[r2SCAN+rVV10] H-saturated Si(100)-2×1 (two H per dimer, one on each Si), band of the Si-H stretch of SiH bonded to three Si (5 modes per cell) at the reacting site before the step Si-H* + MoCl5 → Si-MoCl4* + HCl, A_cell = 1.2 nm²: harmonic band position averaged over modes with intensities as weights = 2157 cm⁻¹, anharmonic frequency (Morse estimate) = 2076 cm⁻¹, ω_harm (D in place of H) = 1552 cm⁻¹
[r2SCAN+rVV10] (101) surface of α-cristobalite SiO2 with 4.9 NH2 groups per nm², band of the umbrella of CH3 bonded to Si (3 modes per cell) at the reacting site after the step N-H* + SiMe3(NMe2) → N-SiMe3* + HNMe2, A_cell = 1.6 nm² (remark: such values missed their lab check in r2SCAN+rVV10; one of several forms of this termination; the product may have lower forms): harmonic band position averaged over modes with intensities as weights = 1256 cm⁻¹, ω_harm (D in place of H) = 1000 cm⁻¹